Task: estimate the r2SCAN+rVV10 result for Bi/Ge(100)-p(2×2) (single adatom, clean surface with buckled dimers) (unreacted with the surface) (remark: this method missed its lab check; may include a change of the surface itself).
Answer: binding energy against the free atom (positive if bound) 2.35 eV

Q: What does r2SCAN+rVV10 give for an isolated Nb atom adsorbed on Si(111) capped by a full monolayer of CH3, one per top Si atom (unreacted with the surface) (remark: this method missed its lab check; an atom lies within the surface)?
A: The binding energy against the free atom (positive if bound) is 2.81 eV.

Task: estimate the r2SCAN+rVV10 result for an isolated Zn adatom on O-covered Mo(110) (0.5 ML O in threefold hollows, 2×1 structure) (unreacted with the surface) (remark: this method missed its lab check).
Answer: binding energy against the free atom (positive if bound) 1.09 eV

Q: What does HSE06+D3(BJ)//r2SCAN+rVV10 give for a single Al adatom on α-cristobalite SiO2(101) with 2.4 OSiMe3 and 2.4 OH per nm² (unreacted with the surface) (remark: the same calculation in r2SCAN+rVV10 missed its lab check; may include a change of the surface itself; an atom lies within the surface)?
A: The binding energy against the free atom (positive if bound) is 0.97 eV.